Calculated properties

When a defect pair of tin on the hafnium site and a vacant hafnium site in monoclinic HfO2 (P21/c) is calculated with HSE (remark: the host may rearrange around Sn_Hf–v_Hf(-2); Sn_Hf–v_Hf(-4) may not be converged; Sn_Hf–v_Hf can rearrange into a lower defect), the transition level (−4/−2) above Ev is 2.16 eV and the transition level (−4/−2) below Ec is 3.52 eV.
We ran r²SCAN on the (101) surface of Mn2As (P4/nmm) (ending in As over Mn) and found that its surface relaxation Δz of the outer As atoms (relative to the slab center, outward positive) is -0.05 angstrom.
We ran HSE on a defect pair of fluorine on the carbon site and phosphorus on the carbon site in 4H-SiC (remark: F_C–P_C(+4) may not be converged) and found that its transition level (+2/+4) above Ev is 0.21 eV and its transition level (+2/+4) below Ec is 2.93 eV.
When sulfur on the fluorine site in triclinic Te2O3F2 (P-1) (lattice site 2i, frac. coords [0.18, 0.46, 0.71]) is calculated with r²SCAN+rVV10 with HSE06 band edges (remark: further charges may be stable), the transition level (+1/+3) above Ev is 1.38 eV, the transition level (+1/+3) below Ec is 3.28 eV, the donor level (0/+1) above Ev is 1.57 eV, the donor ionization energy (0/+1) is 3.09 eV, the acceptor ionization energy (−1/0) is 1.79 eV and the acceptor level (−1/0) below Ec is 2.87 eV.